Simulation summary

formula  space group  system  method  remark  result
cubic Sc2FePt  Fm-3m  point defect Al_Fe, site fraction 1/8  vdW-DF2  doubtful  net spin magnetic moment per cell 3.424 Bohr magnetons
MgZn6Se5Te2  R3m  Fe substituting for Zn (site 2 of 6), 1 in 18  DFT (r2SCAN)  -  net spin magnetic moment per cell 4 Bohr magnetons; maximum site-projected spin moment 3.373 Bohr magnetons
orthorhombic In3Al4N7  Imm2  neutral point defect V_N (next to 3 Al and 1 In), cell size N_atoms = 28  DFT (PBEsol)  doubtful  net spin magnetic moment per cell 0.310 Bohr magnetons; maximum site-projected spin moment 0.011 Bohr magnetons
monoclinic HfO2  P21/c  point defect Mg_Hf, dopant: Mg, 25%  r²SCAN+SOC  -  net spin magnetic moment per cell 1.999 Bohr magnetons; maximum site-projected spin moment 0.612 Bohr magnetons; magnitude of the largest atomic orbital magnetic moment 0.003 Bohr magnetons
rhombohedral Ba2LaTaO6  R-3  point defect Ir_Ta, site fraction 1/4  r²SCAN+D3(BJ)-ATM  -  net spin magnetic moment per cell 2 Bohr magnetons; maximum site-projected spin moment 1.017 Bohr magnetons
PdSeO3  -  neutral point defect V_Pd in a sheet, cell size N_atoms = 40  AM05  doubtful: the moment doesn't fit the electron count, so bands are partly filled on this k-mesh  net spin magnetic moment per cell 1.147 Bohr magnetons; maximum site-projected spin moment 0.212 Bohr magnetons
cubic perovskite BaZrO3  -  point defect Gd_Ba, dopant: Gd, 12.5%  hybrid DFT (HSE06)  doubtful  net spin magnetic moment per cell 7.001 Bohr magnetons; maximum site-projected spin moment 6.973 Bohr magnetons
stannite-type Cu2ZnGeS4  -  point defect Ir_Cu, site fraction 1/8  r²SCAN+D3(BJ)-ATM  doubtful  net spin magnetic moment per cell 2 Bohr magnetons; maximum site-projected spin moment 0.868 Bohr magnetons
orthorhombic Rb3TaS2Se2  Fmm2  point defect As_S, dopant: As, 25%  HLE17  -  net spin magnetic moment per cell 0.997 Bohr magnetons; maximum site-projected spin moment 0.405 Bohr magnetons
cubic CaSiO3 perovskite  Pm-3m  point defect Co_Ca, site fraction 1/7  GAM  -  net spin magnetic moment per cell 3 Bohr magnetons; maximum site-projected spin moment 2.594 Bohr magnetons
antifluorite Li2O  -  point defect H_O, site fraction 1/16  r²SCAN+D3(BJ)  -  net spin magnetic moment per cell 1 Bohr magnetons; maximum site-projected spin moment 0.028 Bohr magnetons
tetragonal BeCdGe2As4  I-4  point defect Sb_Ge (site 1 of 2), site fraction 1/10  DFT (r2SCAN)  doubtful: the moment doesn't fit the electron count, so bands are partly filled on this k-mesh  net spin magnetic moment per cell 0.630 Bohr magnetons; maximum site-projected spin moment 0.054 Bohr magnetons
WZ GaAs  -  point defect Sb_Ga, site fraction 1/18  DFT-LDA  doubtful  net spin magnetic moment per cell 0.003 Bohr magnetons
tetragonal CrAu8  I4/mmm  point defect Pd_Au (next to 10 Au and 2 Cr), site fraction 1/24  MS-PBEl  doubtful  net spin magnetic moment per cell 13.79 Bohr magnetons
Ga5Al3N4P4  R3m  C substituting for N (site 2 of 4), 1 in 12  rVV10  doubtful  net spin magnetic moment per cell 0.003 Bohr magnetons; maximum site-projected spin moment 0.000 Bohr magnetons
orthorhombic Cu2FeGeSe4  Fmm2  point defect Bi_Ge, site fraction 1/4  HSE12s  -  net spin magnetic moment per cell 0.010 Bohr magnetons; maximum site-projected spin moment 3.574 Bohr magnetons
trigonal Ta2Nb3V2N7  P3m1  point defect Cl_N (site 4 of 7), dopant: Cl, 14.3%  DFT-LDA  -  net spin magnetic moment per cell 0.000 Bohr magnetons
rhombohedral ScCrS3  R-3  point defect Ca_Sc, site fraction 1/6  DFT (r2SCAN)  -  net spin magnetic moment per cell 17 Bohr magnetons; maximum site-projected spin moment 2.873 Bohr magnetons
orthorhombic V4O3F5  Imm2  point defect Ti_V (next to 3 F and 3 O), site fraction 1/12  hybrid DFT (HSE06)  -  net spin magnetic moment per cell 26 Bohr magnetons
cubic NbOsSb  F-43m  neutral point defect Os_i, cell size N_atoms = 24  vdW-DF  doubtful: the moment doesn't fit the electron count, so bands are partly filled on this k-mesh  net spin magnetic moment per cell 1.778 Bohr magnetons; maximum site-projected spin moment 0.236 Bohr magnetons
Hg4Se3Te  Pmn21  neutral Hg vacancy (site 1 of 3), 32-atom cell  sX-LDA  doubtful  net spin magnetic moment per cell 2 Bohr magnetons
Mg2BeCd3Te6  P3m1  Sb substituting for Te (site 3 of 6), 4.17% Sb  DFT (PBEsol)  doubtful: the moment doesn't fit the electron count, so bands are partly filled on this k-mesh  net spin magnetic moment per cell 0.557 Bohr magnetons; maximum site-projected spin moment 0.136 Bohr magnetons
orthorhombic BaYAgSSe2  Cmcm  point defect Sb_Se, site fraction 1/12  DFT (r2SCAN)  doubtful  net spin magnetic moment per cell 1 Bohr magnetons; maximum site-projected spin moment 0.281 Bohr magnetons
tolovkite (IrSbS)  P213  point defect Br_S, site fraction 1/8  DFT (r2SCAN)  doubtful: the moment doesn't fit the electron count, so bands are partly filled on this k-mesh  net spin magnetic moment per cell 0.775 Bohr magnetons; maximum site-projected spin moment 0.088 Bohr magnetons
monoclinic Cd6Se5Te  Pm  point defect As_Se (site 3 of 5), site fraction 1/10  r²SCAN+D4  doubtful  net spin magnetic moment per cell 0.334 Bohr magnetons; maximum site-projected spin moment 0.093 Bohr magnetons
CdI2-type SiS2  -  point defect Re_Si, site fraction 1/24  DFT-LDA  doubtful: the moment doesn't fit the electron count, so bands are partly filled on this k-mesh  net spin magnetic moment per cell 1.355 Bohr magnetons; maximum site-projected spin moment 0.982 Bohr magnetons
orthorhombic CoTeBr  Pmmn  neutral point defect V_Br, cell size N_atoms = 24  hybrid DFT (HSE06)  doubtful  net spin magnetic moment per cell 2.375 Bohr magnetons
hexagonal YHfCoAs2  P63mc  neutral point defect As_Co, cell size N_atoms = 30  PBEsol+SOC  doubtful: the moment doesn't fit the electron count, so bands are partly filled on this k-mesh  net spin magnetic moment per cell 0.915 Bohr magnetons; maximum site-projected spin moment 0.302 Bohr magnetons; magnitude of the largest atomic orbital magnetic moment 0.026 Bohr magnetons
monoclinic Cu2InAlO4  C2/m  neutral point defect V_Al, cell size N_atoms = 32  DFT (r2SCAN)  -  net spin magnetic moment per cell 3 Bohr magnetons; maximum site-projected spin moment 0.311 Bohr magnetons
trigonal KAg2FeV2O8  P-3  neutral vanadium-on-Ag antisite, cell size N_atoms = 42  r²SCAN+rVV10  not the ground state  net spin magnetic moment per cell 15 Bohr magnetons; maximum site-projected spin moment 3.716 Bohr magnetons
rhombohedral B7P2As3Sb2  R3m  point defect Ni_B (next to 1 As and 3 P), site fraction 1/28  DFT (PBEsol)  doubtful: the moment doesn't fit the electron count, so bands are partly filled on this k-mesh  net spin magnetic moment per cell 0.625 Bohr magnetons; maximum site-projected spin moment 0.214 Bohr magnetons
rhombohedral Mg2Zn2S3Se  R3m  point defect Ga_Zn (next to 4 S), site fraction 1/8  EV93  doubtful: the moment doesn't fit the electron count, so bands are partly filled on this k-mesh  net spin magnetic moment per cell 0.555 Bohr magnetons; maximum site-projected spin moment 0.186 Bohr magnetons